Ba2H2S [P-3m1], As_S center, site fraction 1/6 | HSE06 | mean distance from the doped site to its 6 nearest neighbours: 3.285 Å | change in volume per atom: 1.440 %
NbS [P-3m1], F substituting for S, 1 in 18 | r2SCAN (remark: doubtful: a label or description may not fit the structure that was computed) | mean distance from the doped site to its 6 nearest neighbours: 2.619 Å
I6RbScTl2 [R3], Mg_Tl center (site 1 of 2), site fraction 1/6 | r2SCAN | mean distance from the doped site to its 6 nearest neighbours: 3.025 Å | change in volume per atom: -5.466 %
Bi4Sb2SeTe8, Cd_Sb center in a sheet, site fraction 1/4 | PBEsol (remark: doubtful: the cells may differ in a second way, such as a distortion that only some of them made, so their differences needn't come from the stated change) | mean distance from the doped site to its 6 nearest neighbours: 3.104 Å
HfZrNb2N4 [P-1], S substituting for N (next to 1 Hf, 3 Nb and 2 Zr), 1 in 16 | r2SCAN (remark: doubtful: the cells may differ in a second way, such as a distortion that only some of them made, so their differences needn't come from the stated change) | mean distance from the doped site to its 6 nearest neighbours: 2.493 Å
F3FrMn [Pm-3m], Cr_Mn center, site fraction 1/6 | HSE06 | mean distance from the doped site to its 6 nearest neighbours: 2.294 Å | change in volume per atom: 5.283 %
CoO6PtSr3 [R-3c], Fe_Co center, site fraction 1/4 | r2SCAN (remark: doubtful: the run may have ended in a false, metastable or unconverged electronic or spin state) | mean distance from the doped site to its 6 nearest neighbours: 2.122 Å
C2MoSiTi2 [P3m1], Ge_Si center (6-fold site), site fraction 1/8 | r2SCAN (remark: doubtful: the cells may differ in a second way, such as a distortion that only some of them made, so their differences needn't come from the stated change) | mean distance from the doped site to its 6 nearest neighbours: 2.677 Å
ilmenite-type calcium stannate, Ir_Sn center, site fraction 1/8 | r2SCAN (remark: doubtful: the run may have ended in a false, metastable or unconverged electronic or spin state) | mean distance from the doped site to its 6 nearest neighbours: 2.032 Å
Al2Fe3Si3 [P-1], C_Si center (6-fold site), site fraction 1/12 | r2SCAN (remark: doubtful: the result may have an error that comes from the set-up or the analysis) | mean distance from the doped site to its 6 nearest neighbours: 2.229 Å
Pb6S7Sn [R-3], Se_S center (next to 5 Pb and 1 Sn), 14.3% Se doping | HSE06 | mean distance from the doped site to its 6 nearest neighbours: 3.049 Å
Ba4RhO6 [I4/mmm], Sr substituting for Ba (6-fold site), 1 in 12 | r2SCAN (remark: doubtful: the cell, or its vacuum, may be too small for this result) | mean distance from the doped site to its 6 nearest neighbours: 2.674 Å
GeBiTe3 [P-1], Ga substituting for Ge, 1 in 6 | PBEsol (remark: doubtful: the cells may differ in a second way, such as a distortion that only some of them made, so their differences needn't come from the stated change) | mean distance from the doped site to its 6 nearest neighbours: 3.006 Å
MoReSn2S8 [P1], Ge substituting for Sn (site 1 of 2), 1 in 6 | r2SCAN+rVV10 (remark: doubtful: the result may have an error that comes from the set-up or the analysis) | mean distance from the doped site to its 6 nearest neighbours: 2.554 Å
N7Nb2Ti3W2 [P3m1], Pb_W center (site 2 of 2), 25% Pb doping | r2SCAN (remark: doubtful: the result may have an error that comes from the set-up or the analysis) | mean distance from the doped site to its 6 nearest neighbours: 2.809 Å
InN4ScY2 [R3m], Si_In center, site fraction 1/4 | r2SCAN (remark: doubtful: the result may have an error that comes from the set-up or the analysis) | mean distance from the doped site to its 6 nearest neighbours: 2.192 Å